First-principles data

Q: What does rev-vdW-DF2 give for an ordered monolayer of the thiol C18H38S (R-SH → RS* + H*, R = octadecyl, H* on a surface anion) on bare RuO2(110) (3.4 molecules per nm², 2 per cell) (remark: r2SCAN+rVV10's magnetism here may be an artefact; without spin, though the layer may be magnetic)?
A: The number of gauche dihedrals in the tail chains is 0 per cell, the avg. no. of bonds to substrate is 1 per molecule and the average S–Ru bond length (molecule–surface) is 2.31 Å.

Q: What does rev-vdW-DF2 give for an ordered monolayer of the thiol C11H22S (R-SH → RS* + H*, R = undec-10-enyl, H* on a surface anion) on bare AlN(10-10) (4.32 molecules per nm², 2 per cell)?
A: The number of gauche dihedrals in the tail chains is 0 per cell, the avg. no. of bonds to substrate is 1.5 per molecule and the average S–Al bond length (molecule–surface) is 2.39 Å.

Q: What does rev-vdW-DF2 give for an ordered monolayer of the carboxylic acid C7H5F9O2 (R-COOH → RCOO* + ½ H2, R = 1H,1H,2H,2H-perfluorohexyl) on unmodified tungsten (110) (2.36 molecules per nm², 1 per cell) (remark: a carboxylate has bent over, and binds through its carbon too)?
A: The number of gauche dihedrals in the tail chains is 0 per cell, the avg. no. of bonds to substrate is 6 per molecule, the average O–W bond length (molecule–surface) is 2.16 Å and the average C–W bond length (molecule–surface) is 2.50 Å.

Q: What does rev-vdW-DF2 give for an ordered monolayer of the phosphonic acid C11H26NO3P (R-PO(OH)2 → RPO3H* + ½ H2, R = 11-aminoundecyl) on unmodified silver (111) (3.97 molecules per nm², 2 per cell)?
A: The number of gauche dihedrals in the tail chains is 0 per cell, the avg. no. of bonds to substrate is 3 per molecule and the average O–Ag bond length (molecule–surface) is 2.38 Å.